AlB2-type scandium diboride
functional: DFT (r2SCAN)
net moment: 0.00 μB per atom

CdI2-type zirconium(IV) telluride
functional: r²SCAN+rVV10
net moment: 0.00 μB per atom

ThYSe2 (R-3m)
functional: DFT (r2SCAN)
mean absorption of a small sphere in water from 700 to 1350 nm: 5.4 μm² per μm³
mean absorption of a small sphere in water from 400 to 700 nm: 43.8 μm² per μm³

DyCaS2 (Fd-3m)
functional: DFT (r2SCAN)
remark: 4f moments left out
net moment: 0.00 μB per atom

Be7B (Fm-3m)
functional: DFT (r2SCAN)
energy of formation: 0.24 eV per atom

CuHfGeP (P4/nmm)
functional: DFT (r2SCAN)
energy of formation: -0.66 eV per atom

ordered Sn0.5Ge0.5O2 (P2/c)
functional: DFT (r2SCAN)
computed least direct gap: 2.43 eV

antiperovskite SnY3C
functional: DFT (r2SCAN)
width of the hyperbolic range of photon energy: 0.00 eV
chroma C*: 8
lightness L*: 72
redness a*: 0.00
yellowness b*: 8
least plasma energy over polarisations: 3.14 eV